DFT results

Crystal; Symmetry; Functional; Remark; ΔE_f [eV atom⁻¹]
MgPb2I6; C2/m; vdW-DF-C09; doubtful: it includes the strain energy of another functional's geometry; -1.2
GaIn3Te3Se; Cm, #8; DFT-PBEsol; -; -0.3